Calculated properties

formula & symmetry & case & functional & remark & result \\
\hline
C₆H₆(ads) on Ru(10-11) & - & - & detailed balance with unit sticking on optB88-vdW//rev-vdW-DF2 & the same calculation in rev-vdW-DF2 missed its lab check on binding energies & common logarithm of the desorption rate coefficient k_des in s⁻¹ at 200 °C -8.5; common logarithm of the desorption rate coefficient k_des in s⁻¹ at 300 °C -4.0; common logarithm of the desorption rate coefficient k_des in s⁻¹ at 400 °C -0.9 \\
polar orthorhombic (Pca21) ZrO2 with La on 12.5% of the cation sites and Ta on 12.5% of the cation sites & - & stress-free, one quasi-random Zr24La4Ta4O64 cell, single domain, axis 1 the long one and 3 along the polarization as counted from fluorite & GGA-PBEsol & not checked against measurements; the polar phase is strongly distorted & elastic constant C44 57 GPa; elastic constant C55 17 GPa; elastic constant C66 61 GPa \\
one Pd atom on a free-standing GaS monolayer missing one S atom from its upper face & - & - & r²SCAN+rVV10 & not checked against measurements; from below, a trap on the path costs more to leave & permeation barrier through the sheet from the upper side, relative to the adsorption site where the atom lands 3.08 eV; energy barrier for penetration through the sheet from below, measured from the landing site 0.39 eV \\
HfO2 & P42/nmc & interstitial B & HSE & this charge state isn't settled & nearest-neighbour B–O distance, charge state +3 1.48 Å; nearest-neighbour B–O distance, charge state -3 1.45 Å \\
Ruddlesden-Popper Sr2TiO4 with 4 Pb for Sr in 4 formula units & - & lowest arrangement found, stress-free, space group P21/m, the ideal Ruddlesden-Popper cell's axes a ≤ b & r²SCAN+rVV10 & this method missed its lab check & ω_soft (E ∥ a) 154 cm^-1; soft phonon frequency for polarization along b 120 cm^-1; soft-mode frequency ωs in the c direction 191 cm^-1; soft-mode fraction of the ionic dielectric constant along a 0.49; relative contribution of the soft mode to the lattice dielectric constant along b 0.12; soft-mode dielectric strength normalised to the sum over all polar phonons (E ∥ c) 0.44 \\
α-alumina & R-3c & iridium substitutional on aluminum, M_tot = 0 μ_B at q = 0, M_tot = 1 μ_B at q = -1 & HSE & - & E(0/-) - E_VBM 6.38 eV; E_CBM - E(0/-) 1.74 eV \\
gaseous Al(CH3CH(CH2)CH3)2(dmap) & - & 10 Pa in 100 Pa of N2, dmap: 1-dimethylamino-2-propoxide & unimolecular rate theory on ωB97M-V//PBE0-D3(BJ) & this method missed its lab check on main-group rates & log10(k_tot/s⁻¹) for one-step unimolecular decomposition at 100 °C -11.6; log10(k_tot/s⁻¹) for one-step unimolecular decomposition at 200 °C -6.4; log10(k_tot/s⁻¹) for one-step unimolecular decomposition at 300 °C -2.9; log10(k_tot/s⁻¹) for one-step unimolecular decomposition at 400 °C -0.5; T_dec (total one-step unimolecular decomposition rate = 0.01 s⁻¹) 335 °C \\
O-vacancy complex with 2 N in place of 2 neighboring O, near the interface between amorphous HfO₂ and the amorphous In₃GaZn₂O₈ beneath it & - & depth in a-HfO₂ = 0.1 Å, relative to interface 1 & HISS & one site in one model; the glass itself may hold the carrier; the defect moves or rebonds away from this site; includes a wider rearrangement of the stack; the same calculation in HSE06 missed its lab check & +3/0 trap level above the valence band edge of amorphous In₃GaZn₂O₈ 2.26 eV \\
amorphous indium-gallium oxide (3:1 In:Ga) & - & O atom (bonded to 3 In at 2.04 Å), pristine structure from quench run 1 & r²SCAN with semicore states & such values missed their lab check; a learned potential made the glass & ¹⁷O quadrupolar coupling constant C_Q 4.74 MHz \\
clean (110) surface of RuAl & - & Cl atom (in Cl3OW; bonded to W) of reacted WOCl4 (split into Cl3OW (on Al and Ru) and Cl (on Al and Ru)), surface coverage 1.00 nm⁻² & RPBE ΔSCF on r²SCAN+rVV10 geometries & not checked against measurements; other products may be lower & Cl 2p3/2 binding energy shift relative to Cl bonded to W in gas-phase WOCl₄ (work function of the adsorbate-free surface added) -2.70 eV \\
layered hexagonal Ga₀.₇₅Sc₀.₂₅N doped with 2.08 cat% Lu, held flat & - & stress-free, Ga₃₅Sc₁₂LuN₄₈ SQS supercell, one configuration & LDA & not checked against measurements & relative energy with respect to the wurtzite phase 239.3 meV per formula unit \\
dissociation of adsorbed SiHCl₃ into adsorbed SiCl₃ and H on Mo/Si-terminated tetragonal MoSi₂(110) & - & - & RPBE//rev-vdW-DF2 & the saddle is mainly another motion than the bond's breaking & activation barrier relative to the adsorbed reactant 0.21 eV; transition-state level on the energy profile, with the gas-phase reactant as zero -0.46 eV \\
the gas-phase dissociation GaCl3(PH3) → GaCl2(PH3) + Cl & - & - & PBE0-D3(BJ)//ωB97X-D3(BJ) & not checked against measurements & bond dissociation energy D_0 4.28 eV \\
H interstitial in amorphous In-Ga-O (In:Ga = 1:5) & - & N = 180 atoms, sample 8 & HSE06 (relaxed in HSE06) + transition-state theory with r²SCAN prefactors & a learned potential made the glass; the activation energy is too high, to judge by measurements & log10 of the effective defect diffusivity in cm²/s at 100 °C, Fermi level at the conduction band minimum, including trapping at charge -1 -18.3; log10 of the effective defect diffusivity in cm²/s at 200 °C, Fermi level at the conduction band minimum, including trapping at charge -1 -14.5; log10 of the effective defect diffusivity in cm²/s at 300 °C, Fermi level at the conduction band minimum, including trapping at charge -1 -12.1; log10 of the effective defect diffusivity in cm²/s at 400 °C, Fermi level at the conduction band minimum, including trapping at charge -1 -10.5 \\
ferroelectric lithium niobate & - & zirconium substitutional on lithium & r²SCAN & - & nearest-neighbour Zr–O distance, charge state +3 2.03 Å; zirconium displacement from the lattice site in the +3 charge state 0.12 Å \\
Si(111) capped by a monolayer of Cl, one on each topmost Si & - & etch step Cl2(g) → Cl (held as an anion, near the surface but with no covalent bond to it) + Cl (on its neighbour Si and a further Si), with the surface's Si-Si parted (the first reaction of Cl2 near the Si-Si back bond of (*Si)3SiCl), surface area of 1.15 nm² per cell & r²SCAN+rVV10 & this method missed its lab check on barriers; another bond may react more easily & activation energy from the adsorbed state 1.64 eV; transition state energy with respect to the separated reactants 1.50 eV; reverse barrier 0.25 eV; effective barrier, defined as the largest rise from any state to a later state 1.64 eV \\